## Sc3BBi [Cmmm]
r²SCAN results
DOS at E_F with SOC: 0.47 per eV per atom

## trigonal Rb2LiRhH6 [P-3m1]
r²SCAN results
ΔE_hull: 0.0 meV/atom
E_coh: 2.72 eV atom⁻¹
density ρ: 3.15 g/cm3

## Fe2Pd7Pt2 [P-1]
r²SCAN results
minimum iron–platinum bond distance d_min: 2.65 angstrom
minimum iron–palladium bond distance d_min: 2.68 angstrom
minimum palladium–platinum bond distance d_min: 2.69 angstrom

## monoclinic CrPaTaO6 [C2/c]
r²SCAN+U results
density of states effective mass for electrons: 11 m_0
electron effective density of states (Nc) at room temperature: 8.9e+20 cm⁻³
energy of the next same-spin conduction band above the lowest conduction band: 0.00 eV
ΔE from CBM to opposite-spin CBM: 0.12 eV
m_h: 6.1 m_0
effective hole mass for density of states calculations: 6.2 m_0